DFT (r2SCAN) predicts that ZrO$_{2}$ (space group P2$_{1}$/c, #14) (baddeleyite-type, a < b < c setting, β = 99°, relaxed (pure) shear on the (011)[100] slip system) (remark: this method missed its lab check; the functionals may not fail in the same way) has a ratio of the ideal strength to the shear modulus of 0.119.